Computed values

compound  space group  functional  enthalpy of formation [eV atom⁻¹]
Cl7 Cu2 K2 Rb1  I4/mmm  r²SCAN+U+rVV10  -1.49
Co2 Ge1  P4/nmm  DFT (r2SCAN)  0.07
B4 Cr1 Mn1  Immm  DFT (r2SCAN)  -0.35
rubinite (Ca3Ti2Si3O12)  -  r²SCAN+U  -3.36
Fe2 La1 O8 Pa1  I-4m2  r²SCAN+U  -2.56
Bi1 Ca1 Eu1  I4/mmm  r²SCAN+rVV10  -0.98
At1 K1 O6 Sr2  R-3  DFT (r2SCAN)  -1.76
La1 Zr5  P-6m2  DFT (r2SCAN)  0.10